First-principles data

PBE+rVV10L gives tetragonal MnCo$_6$Pt (P4/mmm, no. 123) ((100) biaxial strain, ε = -0.75%) a net magnetization of 1.21 μ_B/atom.
GGA-PBE gives Co-åkermanite (Ca$_2$CoSi$_2$O$_7$) (spin-polarized, FM) a net magnetization of 0.25 μ_B/atom.
RPBE predicts that tetragonal Fe$_2$PtPd$_9$ (P4/mmm, no. 123) has a net magnetization of 0.78 μ_B/atom.
PW91 predicts that Mn2CoNi (Pmmm) (at 4 GPa) has a net magnetization of 0.00 μ_B/atom.
GGA-PBE gives tetragonal Mn$_2$Ir$_3$Ni$_3$ (P4mm, no. 99) a net magnetization of 0.80 μ_B/atom.
PBE+U predicts that hexagonal Rb$_3$FeNi$_2$F$_9$ (P6$_3$/mmc, no. 194) has a net magnetization of 0.00 μ_B/atom.
PBE+U predicts that monoclinic CaCrF$_5$ (C2/c, no. 15) has a net magnetization of 0.00 μ_B/atom.
TPSS predicts that Fe3Co (Cmmm) has a net magnetization of 2.18 μ_B/atom. In the lab, Fe3Co (phase not stated) shows a saturation moment per atom of 2.5 μB (approximate peak value of Fe-Co alloys near this composition).
GGA-PBEsol predicts that trigonal TiWAl$_{10}$ (P312, no. 149) has a net magnetization of 0.00 μ_B/atom.
r2SCAN+rVV10 gives tetragonal Ba$_2$FeMoSe$_6$ (I4/m, no. 87) (at 4.5 GPa) a net magnetization of 0.39 μ_B/atom.
GGA-PBEsol predicts that trigonal NiCo$_9$Al$_2$ (P-3m1, no. 164) (at 2.5 GPa) has a net magnetization of 1.09 μ_B/atom.
TASK gives CuAlCr4S8 (F-43m) (at 12 GPa) a net magnetization of 0.86 μ_B/atom.
GGA-PBEsol predicts that hcp Co (P63/mmc) (+1% uniaxial strain along [0001]) has a net magnetization of 1.57 μ_B/atom. In the lab, unstrained Co (P63/mmc) shows a saturation moment per atom of 1.7 μB (0 K).
LDA gives an atomically thin sheet of Sn$_2$VSe$_6$ (biaxial strain ε$_∥$ = +3%) a net magnetization of 0.08 μ_B/atom.
LDA gives FeSn (P6/mmm) (on the lattice of FeGe) a net magnetization of 0.58 μ_B/atom.
r²SCAN gives trigonal CdMnSeTe (P3m1, no. 156) a net magnetization of 1.25 μ_B/atom.